## HF-treated Al$_{2}$O$_{3}$(0001) (alpha phase, bare before treatment, 0.7 molecules adsorbed per nm²), 1.37 nm² cell
r²SCAN+rVV10 results
remark: from a provisional projection
⟨ICOHP⟩ of H–O bonds, added H bound to 1 O: -9.08 eV
mean ICOBI per H–O bond, added H with 1 O neighbours: 0.77

## monoclinic HfO$_{2}$ ($\bar{1}$11), hydroxylated to 2.3 terminal and 2.3 bridging OH per nm², with 1.5 HCl adsorbed per nm², 1.31 nm² cell
r²SCAN+rVV10 results
remark: from a provisional projection
⟨ICOHP⟩ of H–O bonds, added H bound to 1 O: -8.66 eV
mean ICOBI per H–O bond, added H with 1 O neighbours: 0.70

## initially bare wurtzite ZnO(10-10), after adsorbing 0.7 HBr per nm², 1.34 nm² cell
r²SCAN+rVV10 results
remark: from a provisional projection
⟨ICOHP⟩ of H–O bonds, added H bound to 1 O: -9.30 eV
mean ICOBI per H–O bond, added H with 1 O neighbours: 0.79

## rearranged F-containing amorphous SiO$_{2}$ after adsorption of 1.4 HF/nm², 1.45 nm² cell
r²SCAN+rVV10 results
remark: a rebuilt layer, which a real surface needn't reach; from a provisional projection; one patch of a glass that a learned potential made
⟨ICOHP⟩ of H–O bonds, added H bound to 1 O: -9.28 eV
mean ICOBI per H–O bond, added H with 1 O neighbours: 0.79

## initially bare monoclinic ZrO2(-111), after adsorbing 6.8 HF per nm², 1.33 nm² cell
r²SCAN+rVV10 results
remark: a rebuilt layer, which a real surface needn't reach; from a provisional projection
⟨ICOHP⟩ of H–O bonds, added H bound to 1 O: -9.13 eV
mean ICOBI per H–O bond, added H with 1 O neighbours: 0.75

## (111)-oriented bixbyite-phase In$_{2}$O$_{3}$ with HCl adsorbed on its previously bare surface at an areal density of 1.7 nm⁻², 1.78 nm² cell
r²SCAN+rVV10 results
remark: from a provisional projection
⟨ICOHP⟩ of H–O bonds, added H bound to 1 O: -9.31 eV
mean ICOBI per H–O bond, added H with 1 O neighbours: 0.82

## initially clean anatase TiO$_{2}$(101) after adsorption of 3.4 HF/nm², 1.16 nm² cell
r²SCAN+rVV10 results
remark: a rebuilt layer, which a real surface needn't reach; from a provisional projection
⟨ICOHP⟩ of H–O bonds, added H bound to 1 O: -9.26 eV
mean ICOBI per H–O bond, added H with 1 O neighbours: 0.77